Compound  Space group  Case  Theory  Result
Fe3Ni2 intermetallic  P-3m1  -  PET-OMat-S (machine-learned potential)  lowest Γ-point phonon frequency excluding acoustic modes (imaginary reported as negative) 100.5 1/cm
C2H6N4Se2  P2_1/c  +1.5% biaxial strain in the (001) plane, other dimensions held  HSE06+D3(BJ)  calculated minimum direct band gap 2.153 eV; directionally averaged hole effective mass (harmonic mean) 1.315 mₑ; strain energy 0.611 meV per atom; average in-plane stress (tensile positive) 0.535 GPa